First-principles data

vanadium on Mo's site beside O on Te's site in free-standing monolayer 2H-MoTe2 by r²SCAN+rVV10 (remark: not checked against measurements) → binding energy (positive if they attract) (between neutral defects) 0.28 eV
Rh on the Pt site with a neighbouring Se vacancy in a free-standing 1T-PtSe2 monolayer by r²SCAN+rVV10 (remark: depends on the cell's size; not checked against measurements) → binding energy (positive if they attract) (between neutral defects) 0.51 eV